| Formula | Space group | Case | Method | Remark | ΔHf [eV atom⁻¹] |
|---|---|---|---|---|---|
| ordered HgSi0.25Ge0.75 | Pmm2, #25 | - | PET-MAD-S 1.6 (machine-learned potential) | - | 0.2 |
| MgCePt2P2 | P-3m1 | - | LDA | - | -1.0 |
| Sn3GeSi2 | C222_1, #20 | - | PET-OMat-S (machine-learned potential) | - | 0.1 |
| TaNb2SiC4 | P3m1, #156 | P3m1-ordered, unlike-pair fraction 30% | HSE06 | doubtful: it includes the strain energy of another functional's geometry | 0.0 |
| rhombohedral Lu6MoO12 | - | - | optB86b-vdW | doubtful: it includes the strain energy of another functional's geometry | -3.5 |
| CsSnF3 | R3c, #161 | - | r2SCAN | - | -2.7 |
| Ti2CoNi2Si4 | P-3m1, #164 | - | LDA | - | -0.6 |
| W2TiS6 | P-6m2 | - | optB88-vdW | doubtful: it includes the strain energy of another functional's geometry | -1.1 |